First-principles data

electron-impact cracking of ZrClBr gas to ZrBr⁺ + Cl + 2e⁻ was studied in r2SCAN-D4//ωB97X-D3(BJ) (remark: not checked against measurements), where its thermochemical onset at 0 K equals 11.89 eV.
an O vacancy with added 2 F near the interface of amorphous HfO2 on amorphous InGa3Zn2O8 (0.1 Å into the amorphous HfO2 from interface 2) was studied in DFT (r2SCAN) (remark: one site in one model; includes a wider rearrangement of the stack; not checked against measurements), where its Eb relative to 2 free F atoms (positive if bound), at fixed charge q = +1 equals 8.97 eV.
Within ωB97M-V without VV10//ωB97X-D3(BJ), gaseous SbOBr (name: bromooxoantimony) is found to have a dipole moment of 3.76 D.
Cu_4 cluster on the clean RuO2(110) surface (no reaction with the surface) was studied in DFT (PBEsol) (remark: the same calculation in r2SCAN+rVV10 missed its lab check; the slab's magnetism may be an artefact), where its energy of the heaped or upright form less the flat-lying form equals 0.85 eV.
H migration by the interstitial mechanism in C54 TiSi2 in Fddd (path: the lowest for long-range travel along one line) was studied in DFT (PBEsol) (remark: not checked against measurements), where its migration barrier equals 0.44 eV.
A surface Si atom (bonded to H and 2 Si, and to O of the adsorbate; 0.1 Å above the adsorbate-free surface's top heavy atom; one of 2 alike) beside reacted N2O (split into N2 (with no bond to the surface) and O (on Si)) on 2×1-reconstructed Si(100) slab with both atoms of every dimer singly H-terminated (adsorption density 0.85 nm⁻²) was studied in HSE06 ΔSCF on r2SCAN+rVV10 geometries (remark: other products may be lower), where its Si 2p3/2 XPS peak position on a binding-energy scale zeroed at the adsorbate-free surface's vacuum level and calibrated with one measured line equals 105.07 eV and its Si 2p3/2 chemical shift referenced to the substrate's own Si 2p3/2 line equals 1.16 eV.
Within hybrid DFT (HSE06), a C dangling bond (three Si back bonds) near the interface of SiO2 with the polar faces of 4H-SiC (0.8 Å into the 4H-SiC from interface 2, the C face, (000-1), of 4H-SiC against SiO2, total charge 0, reaction: C• + H2O → C-OH + H) (remark: one path at one site in one model; not checked against measurements) is found to have a formation energy of the initial state from the neutral dangling bond and gas-phase H2O of 0.57 eV, an apparent reaction barrier measured from the isolated neutral dangling bond and gaseous H2O of 3.01 eV and a final-state energy, EFS, with the bare neutral dangling bond and H2O in the gas phase as the energy zero of 2.14 eV.
An O atom (neighbours Zn at 1.89 Å (which has 4 O), Zn at 1.91 Å (4 O), In at 2.11 Å (6 O)) in InGaZnO4 in the amorphous state (defect-free, melt-quenched sample 4, broadened by 1 eV, energy scale aligned to the experimental peak of ZnO) was studied in LAK with a full core hole on r2SCAN geometries (remark: not checked against measurements; a learned potential made the glass), where its oxygen K-edge photoabsorption cross section at peak 1 of 3 equals 0.95 Mb, its O K-edge absorption cross section at the 2nd of 3 peaks equals 0.97 Mb and its absolute height of the 3rd of 3 oxygen K-edge absorption peaks equals 0.31 Mb.
Within ωB97M-V//PBE0-D3(BJ), the gas-phase reaction SnEt4 + HF → SnEt3F + C2H6 (remark: not checked against measurements; the barrier from the reactants' complex may be much higher) is found to have a HTS − ΣH(separated reactants) at 298 K, one step of 80.0 kJ/mol, a GTS − ΣG(separated reactants) at 298 K and 1 bar, one step of 122 kJ/mol, a GTS − ΣG(separated reactants) at 500 K and 1 bar, one step of 150 kJ/mol and a GTS − ΣG(separated reactants) at 700 K and 1 bar, one step of 178 kJ/mol.
Within scalar-relativistic CCSD(T), a homonuclear pair of neutral niobium atoms in isolation (lowest state found, head-on (180° c.m. scattering), c.m. energies) (remark: not checked against measurements) is found to have a minimum approach distance at an energy of 1 eV of 1.627 Å, a minimum approach distance at an energy of 3 eV of 1.582 Å, a minimum approach distance at an energy of 10 eV of 1.483 Å, a minimum approach distance at an energy of 30 eV of 1.333 Å, a minimum approach distance at an energy of 100 eV of 1.117 Å and a minimum approach distance at an energy of 300 eV of 0.904 Å.
Within r2SCAN+rVV10 + SOC, substrate-free 1L 1T-PtS2 containing an intralayer Pt interstitial (remark: the same atoms are lower as another defect; such values missed their lab check) is found to have a trap level Et − Ev (+/0) of 0.39 eV, a trap depth Ec − Et (+/0) of 1.63 eV, an ε(+1/0) − E_vac of -6.21 eV, a trap level Et − Ev (0/−) of 1.63 eV, a trap depth Ec − Et (0/−) of 0.39 eV and an ε(0/-1) − E_vac of -4.97 eV.
A Zn atom (bonded to 4 O at 1.94 to 2.02 Å) in amorphous multicomponent oxide with In, Ga and Zn cations in a mole ratio of 3:1:2 (undefected host, quenched structure no. 5) was studied in HSE06 on r2SCAN geometries (remark: such values missed their lab check; a learned potential made the glass), where its C_Q(⁶⁷Zn) equals 24.6 MHz.